Computed values

PBEsol on HSE06 geometries predicts that a defect pair of a substitutional S atom and a substitutional Al atom (S_Si–Al_Si) in silicon (Si) (charge 0, spin 1/2, about Cs symmetry, nucleus: Si with 3 Si at 2.32 Å, with the most spin) has a spin density integrated over the atom's Voronoi cell of 0.244 electrons.